First-principles data

Formula; System; Theory; Remark; Result
Pd impurity at the bcc-Mo Σ11(332)[1-10] STGB; on the Mo site under the strongest compression, 1 solute/0.93 nm²; r²SCAN; this method missed its lab check; segregation energy relative to a substitutional site in bulk Mo (negative = favorable segregation) 0.20 eV
the aqueous cleavage of the Sc-O bond of Sc(OH)2(H2O)-OSc(OH)2(H2O) (a cluster model of Sc2O3) by HCl; 3 further explicit waters, etchant at 1 mol/L, its parts already together, a path on which the metal first binds the new group; ωB97M-V/SMD//B3LYP-D4; "this method missed its lab check; the change with temperature is unreliable; the metal has fewer neighbors than in many solids, so may react far more easily than its film; the metal may hold too few waters; ωB97M-V's barriers on metals are below measured ones; forms with a further bridge, which can be much lower, were left out"; "maximum Gibbs energy rise from the reactants or any minimum to a later transition state at 80 °C 50.0 kJ/mol; lg(k/s⁻¹) per bond from Eyring theory at 80 °C and c(preassociated etchant) = 1 mol/L 5.5"
C-type Y2O3; Ni-on-Y substitution, Y site in a shell of 6 O, mean radius 2.28 Å, charge states -1 and -2 with net moments of 2 μB and 1 μB respectively, the -2 state being metastable; HSE; such energies were too low in their lab check; vertical photoionization energy for electron emission from charge state -2 2.75 eV
In-Ga-Zn oxide (amorphous, 2:3:1 metal atomic ratio); "O atom (bonded to 1 In, 1 Ga and 1 Zn; 2.72 Å from the defect) at interstitial H (charge -1; as a hydroxyl; nearest metals Ga at 2.5 Å, In at 2.7 Å, Ga at 2.9 Å, In at 2.9 Å and Ga at 3.1 Å)"; r²SCAN; "such values missed their lab check; a learned potential made the glass; metals trap two of the electrons, and in HSE06 such forms are almost never as stable as charge +1"; "C_Q(¹⁷O) 4.15 MHz; asymmetry ηQ of the quadrupole coupling tensor 0.59"